TlGaF4 (No. 63) by r2SCAN+rVV10 → calculated E_g 4.5 eV
2H-AuAlO2 (No. 194) by HSE06 → calculated E_g 1.8 eV